Calculated properties

Cd2ZnSeTe2 (Cm) / HSE06 / computed band gap 1.56 eV
Sc6Cu4AlIn (I4/mmm) / BLYP / computed band gap 0.00 eV